Calculations on CH2ICH_ads on ruthenium (0001) with rev-vdW-DF2 (remark: some starts fell apart, so it may be short-lived) yield a shortest adsorbate-to-substrate C–Ru bond distance of 2.09 Å, a shortest adsorbate-to-substrate H–Ru bond distance of 1.84 Å, a shortest adsorbate-to-substrate I–Ru bond distance of 2.66 Å, a longest C–H bond in the adsorbed species of 1.21 Å, a C–C bond length in the adsorbate of 1.50 Å and a length of the C–I bond in the adsorbed state of 2.25 Å. With LAK on r2SCAN geometries, we obtain for a Ga atom (with a share of the trapped electrons; neighbours O at 1.90, 1.90 and 1.95 Å; nearest metal In at 2.60 Å; 2.38 Å from the defect) at interstitial H (charge -1; as a hydroxyl; nearest metals Ga at 2.4 Å, In at 2.5 Å, Ga at 2.8 Å, Ga at 2.9 Å and In at 3.0 Å) in amorphous In-Ga-Zn oxide (In:Ga:Zn = 1:2:1) (remark: such values missed their lab check; a learned potential made the glass; it may ionize in a larger cell; metals trap two of the electrons, and in HSE06 such forms are almost never as stable as charge +1; includes a lasting rearrangement of the glass) a ⁷¹Ga quadrupole coupling C_Q (eQV_zz/h) of -19.9 MHz and an EFG tensor asymmetry of 0.68. With optB88-vdW//r2SCAN+rVV10, we obtain for MoO2Br2 adsorbed on a full inhibitor layer of bis(dimethylamino)dimethylsilane (bound by SiMe2(NMe2)2 + H* → SiC4H12N* + C2H7N; 2.1 per nm²), less one molecule per cell, on amorphous SiO2 surface bearing 4.1 OH groups per nm² (lateral cell area: 1.45 nm²) (remark: not checked against measurements; one patch of a glass that a learned potential made; the reference layer relaxed to a lower form; the slab has a lower form) a molecular adsorption energy (negative if bound) of -0.77 eV. With optB88-vdW//rev-vdW-DF2, we obtain for cleavage of hydrogen from surface-bound CHNH, with HCN and H both staying adsorbed, on CoSi2(111) terminated by silicon (remark: the same calculation in rev-vdW-DF2 missed its lab check) an activation barrier relative to the adsorbed reactant of 1.40 eV. Calculations on the C–O cleavage step CO(a) → C(a) + O(a) on the Rh(111) facet precovered by CO at a surface density of 6.0 per nm² (simulation cell of 1.01 nm² in the surface plane) with harmonic transition-state theory on rev-vdW-DF2 (remark: this method missed its lab check on clean surfaces' barriers) yield a log10 of the forward rate constant in s⁻¹ at 200 °C of -18.8, a log10 of the forward rate constant in s⁻¹ at 300 °C of -13.4, a log10 of the forward rate constant in s⁻¹ at 400 °C of -9.7, a log10 of the reverse rate constant in s⁻¹ at 300 °C, per site at unit coverages of -0.7 and a log10 of the reactive uptake coefficient at 300 °C, excluding site blocking by the layer of -13.1. With PBEsol at r2SCAN's lattice, we obtain for a vacancy of O next to interstitial H in ZrSiO4 in I41/amd (charge -1, C1 symmetry) a smallest bond length r(H–Zr) at the defect centre of 1.966 Å. With r2SCAN+rVV10, we obtain for EtNH2 adsorbed on bare Ir(111) (coverage 0.98 × 10¹⁴ cm⁻², molecular state) a surface distortion energy of 0.07 eV, an adsorbate deformation energy of 0.03 eV, an interaction energy of adsorbate and substrate frozen in their adsorbed geometries of -1.83 eV and a non-local van der Waals contribution to the adsorption energy of -0.35 eV. With LDA on r2SCAN geometries, we obtain for the Holt-type inversion boundary lying in the (10-10) plane of InP in P6_3mc (laterally displaced from the ideal structure) (remark: not checked against measurements) a fault energy per unit area of 382 mJ/m².